Calculated properties

gaseous SbBr2, name: antimony dibromide by PBE0-D3(BJ)//ωB97X-D3(BJ) (remark: not checked against measurements) → IP_vert 8.15 eV, adiabatic IP 8.10 eV, EA (vertical) 1.69 eV
gaseous MoOF2, name: difluorooxomolybdenum by B2GP-PLYP-D3(BJ)//ωB97X-D3(BJ) (remark: not checked against measurements) → IP_vert 9.95 eV, adiabatic IP 9.41 eV, EA (vertical) 1.55 eV, adiabatic EA 1.66 eV, anion VDE 1.72 eV
gaseous VH3, name: vanadium trihydride by B2GP-PLYP-D3(BJ)//ωB97X-D3(BJ) (remark: not checked against measurements) → IP_vert 9.76 eV, adiabatic ionisation energy to the rearranged cation 6.71 eV, EA (vertical) 1.00 eV, adiabatic EA 1.43 eV, anion VDE 1.69 eV
gaseous Ir(Me-amd)(CO), name: carbonyl(N,N'-dimethylacetamidinato)iridium by ωB97M-V//ωB97X-D3(BJ) (remark: not checked against measurements) → IP_vert 6.98 eV, adiabatic IP 6.70 eV, EA (vertical) 0.57 eV, AEA with rearrangement upon electron attachment 1.32 eV, vertical detachment energy (VDE) of the structurally rearranged anion 2.63 eV
gaseous AuMe2, name: dimethylgold by ωB97M-V//ωB97X-D3(BJ) (remark: not checked against measurements) → IP_vert 8.45 eV, adiabatic IP 7.40 eV, EA (vertical) 1.76 eV, adiabatic EA 2.72 eV, anion VDE 3.42 eV
gaseous SbEtCl2, name: dichloro(ethyl)antimony by CCSD(T)//ωB97X-D3(BJ) (remark: not checked against measurements) → IP_vert 9.47 eV, adiabatic IP 9.10 eV, adiabatic EA 1.55 eV, anion VDE 3.21 eV
gaseous Rh(OMe)2, name: dimethoxorhodium by CCSD(T)//ωB97X-D3(BJ) (remark: not checked against measurements) → IP_vert 8.62 eV, adiabatic ionisation energy to the rearranged cation 6.93 eV, EA (vertical) 1.05 eV, AEA with rearrangement upon electron attachment 1.72 eV, vertical detachment energy (VDE) of the structurally rearranged anion 2.29 eV
gaseous TaCl2(NH2), name: amidodichlorotantalum by B2GP-PLYP-D3(BJ)//ωB97X-D3(BJ) (remark: not checked against measurements; a ground state's spin is unsure) → IP_vert 7.37 eV, adiabatic IP 6.85 eV, EA (vertical) 0.84 eV, adiabatic EA 0.91 eV, anion VDE 1.13 eV